| Crystal | Method | Result |
|---|---|---|
| LuTaO₄(111̄) (P2/c)/CaBr₂(100) (Pnnm) | r2SCAN+rVV10 with HSE06 band edges | valence band step from CaBr₂ to LuTaO₄ -1.08 eV; conduction band step from CaBr₂ to LuTaO₄ -1.26 eV |
| I-42d CdGeAs2(101) on Fd-3m C(110) | r2SCAN+rVV10 with HSE06 band edges | valence band step from C to CdGeAs₂ 1.07 eV; conduction band step from C to CdGeAs₂ -3.78 eV |
| SrHBr(001) (P4/nmm)/Si(100) (Fd3̄m) | r2SCAN+rVV10 with HSE06 band edges | valence band step from Si to SrHBr -2.41 eV; conduction band step from Si to SrHBr 1.25 eV |
| P63mc ZnO(0001)A on F-43m BAs(111)B | r2SCAN+rVV10 with HSE06 band edges | valence band step from BAs to ZnO -2.20 eV; conduction band step from BAs to ZnO -1.44 eV |